Calculated properties

## the gas-phase reaction SiMe(NH2)3 → SiMe(NH2)2 + NH2
a collision-limit estimate on ωB97M-V//PBE0-D3(BJ) results
remark: not checked against measurements
log10 of an upper bound on the high-pressure rate constant in s⁻¹ (200 °C): -32.9
log10 of an upper bound on the high-pressure rate constant in s⁻¹ (300 °C): -23.8
log10 of an upper bound on the high-pressure rate constant in s⁻¹ (400 °C): -17.4

## gas-phase reaction Ru(tfac)3 → Ru(tfac)2 + tfac, tfac: trifluoroacetylacetonato
a collision-limit estimate on PBE0-D3(BJ) results
remark: not checked against measurements
log10 of an upper bound on the high-pressure rate constant in s⁻¹ (200 °C): -13.2
log10 of an upper bound on the high-pressure rate constant in s⁻¹ (300 °C): -7.1
log10 of an upper bound on the high-pressure rate constant in s⁻¹ (400 °C): -2.8